crystal, theory, stretched Al-F bond length in the TS geometry (bond breaking) [Å], magnitude of the imaginary frequency at the transition state in the rigid-slab approximation [cm^-1], net QTAIM charge on the adsorbate in the transition state [e], zero-point energy correction to the forward activation energy [eV]
surface decomposition of AlH2F* to AlH2* + F* on the Al termination of Ni2Al3(10-11), rev-vdW-DF2, 3.03, 92, -1.44, -0.02